NaTi2(PO4)3 (R-3c), electrons
functional: r2SCAN+SOC
remark: The electrons are so heavy that they may hop rather than move in bands, which the calculation assumes
Seebeck coefficient S at T = 600 K and doping concentration 1e+18 cm⁻³: -845 μV/K
Seebeck coefficient S at T = 600 K and doping concentration 1e+19 cm⁻³: -647 μV/K
Seebeck coefficient S at T = 600 K and doping concentration 1e+20 cm⁻³: -449 μV/K
Seebeck coefficient S at T = 600 K and doping concentration 1e+21 cm⁻³: -254 μV/K

HfW2O8 (hafnium tungstate) (P-3m1), electron carriers
functional: HSE06+SOC
Seebeck coefficient S at T = 600 K and doping concentration 1e+18 cm⁻³: -611 μV/K
Seebeck coefficient S at T = 600 K and doping concentration 1e+19 cm⁻³: -414 μV/K
Seebeck coefficient S at T = 600 K and doping concentration 1e+20 cm⁻³: -227 μV/K
Seebeck coefficient S at T = 600 K and doping concentration 1e+21 cm⁻³: -91 μV/K

Al2InN3 (Cmc21), electron carriers
functional: HSE06+SOC
Seebeck coefficient S at T = 600 K and doping concentration 1e+18 cm⁻³: -421 μV/K
Seebeck coefficient S at T = 600 K and doping concentration 1e+19 cm⁻³: -229 μV/K
Seebeck coefficient S at T = 600 K and doping concentration 1e+20 cm⁻³: -80 μV/K

Sr3GeO (Imma), electron carriers
functional: HSE06+SOC
Seebeck coefficient S at T = 600 K and doping concentration 1e+18 cm⁻³: -467 μV/K
Seebeck coefficient S at T = 600 K and doping concentration 1e+19 cm⁻³: -280 μV/K
Seebeck coefficient S at T = 600 K and doping concentration 1e+20 cm⁻³: -118 μV/K